Simulation summary

* HfMg4SiO8 (C2/m, monoclinic), uniaxial [010] strain of +1%: PET-OMAD-S (machine-learned potential) energy relative to the unstrained cell 0.542 meV/atom, uniaxial stress, positive in tension 1.613 GPa